Simulation summary

With r²SCAN+rVV10, we obtain for a Cl atom (in Cl4Ta; bonded to Ta; one of 2 alike) of reacted TaCl5 (split into Cl4Ta (on In and O) and Cl (on In)) on clean (111) facet of bixbyite-structured In2O3 (at a coverage of 0.56/nm²) (remark: other products may be lower) a bonded Cl–Ta distance of 2.30 Å and a height above the topmost non-hydrogen atom of the adsorbate-free surface of 3.7 Å.